DFT results

compound; space group; system; theory; remark; result
breaking of the Ga-O bond in a cluster model of Ga2O3, Ga(OH)F(H2O)-OGa(OH)2(H2O), on reaction with OH⁻ in the aqueous phase; -; explicit solvation by 3 extra waters, 1 molar etchant, hydrolytic mechanism; ωB97M-V/C-PCM//B3LYP-D4; "this method missed its lab check; includes the metal's uptake of water; the metal may hold too few waters; forms with a further bridge, which can be much lower, were left out"; "complexation free energy at 25 °C (reactant complex minus separated reactants) -83.7 kJ/mol; transition-state Gibbs energy with respect to the separated reactants (Ga–O scission, 25 °C) -62.9 kJ/mol; relative Gibbs energy of the post-reaction complex (25 °C, separated reactants as zero) -66.4 kJ/mol"
the gas-phase dissociative electron attachment e⁻ + GaMe(NCO) → Ga(NCO)⁻ + CH3; -; -; r²SCAN-D4//ωB97X-D3(BJ); not checked against measurements; thermochemical reaction threshold ΔE(0 K) 0.51 eV
layered hexagonal (held flat) GaN with Sc on 33.3% of the cation sites; -; clamped to the wurtzite phase's (0001) plane at +3% biaxial strain, one quasi-random Ga32Sc16N48 cell; r²SCAN+rVV10; -; "volume/cation 23.14 Å^3; ratio of lattice constants c/a 1.362; half the trace of the in-plane stress tensor (tensile positive) -5.9 GPa"
gaseous SnEt4; -; name: tetraethyltin; ωB97M-V without VV10//ωB97X-D3(BJ); not checked against measurements; isotropic static electronic polarizability 20.9 Å^3
w-Al0.75Sc0.25N with Zn at 6.25% of the metal sites and charge-balancing vacancies at 2.08% of the N sites; -; zero external stress, random alloy modelled by one Al33Sc12Zn3N47 SQS; r2SCAN meta-GGA; not checked against measurements; "unit-cell dimension a 3.239 Å; lattice constant c 5.046 Å"
a-In2O3; -; O atom (bonded to 4 In at 2.12 to 2.34 Å), sample 3, generated by quenching, no defect introduced; r2SCAN meta-GGA; "such values missed their lab check; a learned potential made the glass"; "¹⁷O quadrupolar coupling constant C_Q 2.28 MHz; asymmetry η_Q of the quadrupole coupling tensor 0.56"
organosilicate glass (SiCOH) with CH3/Si = 1 (Si22C22O33H66 model); -; reaction Si-O + NH3 → Si-NH2 + H-O of one molecule with one Si-O bond, for one representative 1.63 Å Si–O bond, attacked Si coordinated by 3 O and 1 C, leaving O by 2 Si, Si–O–Si angle 133°; rev-vdW-DF2 on r²SCAN+rVV10 geometries; "not checked against measurements; the glass is a bond-switching model"; E(pre-reaction complex) − E(empty glass) − E(free molecule) -0.06 eV
amorphous In-Zn oxide (In:Zn = 1:3); -; "O atom (bonded to 2 In and 2 Zn; 3.12 Å from the defect) at an O vacancy holding one H (charge -1; as H on metal; the missing O was bonded to 1 In and 3 Zn; nearest metals Zn at 1.5 Å, Zn at 1.8 Å, In at 2.0 Å, Zn at 2.5 Å and Zn at 3.1 Å)"; HSE06 on r²SCAN geometries; "such values missed their lab check; a learned potential made the glass; it may ionize in a larger cell; metals trap two of the electrons, and in HSE06 such forms are almost never as stable as charge +1"; ¹⁷O quadrupolar coupling constant C_Q 1.89 MHz
the reaction TaCp(CO)* → Ta(Cp)* + CO* on Si-terminated TaSi2(10-12); -; -; harmonic transition-state theory on r²SCAN+rVV10//rev-vdW-DF2; the same calculation in rev-vdW-DF2 missed its lab check on barriers; log10(k_rev/s⁻¹) at 300 °C, per site at unit coverages 6.1
clean NiSi(010) slab (Miller indices referred to the Pnma cell with b shortest); -; "surface Si atom (bonded to 4 Ni, and to B of the adsorbate; 0.1 Å above the adsorbate-free surface's top heavy atom) beside reacted BCl3 (split into BCl2 (on Ni and Si) and Cl (on Si)), adsorbed at a surface density of 0.89 × 10¹⁴ per cm²"; r²SCAN+rVV10; "the thin slab distorts; the surface is metastable, as it has a lower form; other products may be lower"; "minimum bond distance r_min(Si–Ni) 2.31 Å; longest Si-Ni bond distance 2.42 Å; surface–adsorbate Si–B bond length 2.10 Å"
amorphous InGaZnO4; -; "O atom (neighbours Ga at 1.85 Å (which has 4 O), Ga at 1.86 Å (4 O), Zn at 2.00 Å (4 O); 2.83 Å from the defect) at an O vacancy (charge +2; the missing O was bonded to 1 In and 2 Ga; nearest metals In at 2.1 Å, Ga at 2.6 Å, Ga at 2.7 Å, Ga at 2.8 Å and Zn at 3.0 Å)"; LAK with a full core hole on r²SCAN geometries; "such values missed their lab check; a learned potential made the glass; includes a lasting rearrangement of the glass"; "O K-edge absorption onset shift relative to the same atom without the defect -0.47 eV; ΔE_centroid (O K-edge XAS, relative to the same atom without the defect) -0.16 eV"
RhIn3; P42/mnm; r2SCAN structure; LAK + Boltzmann transport with a constant mean free path; "the same calculation in r2SCAN missed its lab check; a component's sign depends on the scattering that is assumed"; "ordinary low-field Hall coefficient R_H for B ∥ a at 295 K (negative for electrons) 4.94 ×10⁻¹⁰ m³/C; ordinary weak-field Hall coefficient at 295 K with the field along the c axis (negative for electron-like carriers) -19.2 ×10⁻¹⁰ m³/C; 295 K ordinary Hall coeff. (low field, avg. over directions, − for electrons, + for holes) -3.10 ×10⁻¹⁰ m³/C"
bare RuAl (110) substrate; -; Al atom (bonded to 2 C, and to 2 Ru of the surface) of intact adsorbed AlHMe2, adsorbed at a surface density of 1.00 × 10¹⁴ per cm²; RPBE ΔSCF on r²SCAN+rVV10 geometries; "its lab check passed, but had no case like this; partly dissociated, with a bond stretched by over 18%; at best metastable, as a reacted form is lower"; XPS chemical shift of Al 2p3/2 from the substrate component 0.17 eV
gas-phase dissociative ionization e⁻ + RhCp(CO)(py) → RhCp(py) + CO⁺ + 2 e⁻; -; py: pyridine; r²SCAN-D4//ωB97X-D3(BJ); not checked against measurements; thermochemical reaction threshold ΔE(0 K) 15.50 eV
one Ta atom on free-standing monolayer h-BN with a four-atom hole (one N and its three neighbours) whose 6 rim atoms each carry one H; -; -; r²SCAN+rVV10; not checked against measurements; out-of-plane migration barrier through the layer from the landing site 0.90 eV
reaction Ir(acac)3* → Ir(CH3C(O)CC(CH3)O)(acac)2* + H* on Ir(111) precovered with 23.6 B per nm²; -; 1.61 nm² cell, acac: acetylacetonate; harmonic transition-state theory on r²SCAN+rVV10//rev-vdW-DF2; "the same calculation in rev-vdW-DF2 missed its lab check on clean surfaces' barriers; the surface itself rearranges; the layer rearranges into a higher form than its reference, and a lower one may exist; the search may have missed a lower arrangement of the layer"; log10(k_rev/s⁻¹) at 300 °C, per site at unit coverages -27.4